Crystal	Case	Functional	Remark	Result
Mo vacancies on Si-terminated MoSi₂(112) (C11b)	top atoms rearranged into the most stable geometry found in the bulk-terminated surface cell	DFT (r2SCAN)	not checked against measurements; its lowest form is Si vacancy plus Mo vacancy plus Si adatom; a lower path may exist; a lower form of the defect may exist; may depend on the cell's size; uses lower magnetic states in which it wasn't relaxed; this form of the face wouldn't be stable in equilibrium	ν0 across [11-1] from the Vineyard formula 190 THz; ν_imag at the saddle point (magnitude), across [11-1] 1.9 THz
amorphous phase of In-Ga-Zn-O with 3:2:1 cation stoichiometry	O atom (bonded to 1 In and 2 Ga at 1.83 to 2.11 Å), undefected host, quenched structure no. 6	LAK on r2SCAN geometries	such values missed their lab check; a learned potential made the glass	nuclear quadrupole coupling constant C_Q of ¹⁷O 4.54 MHz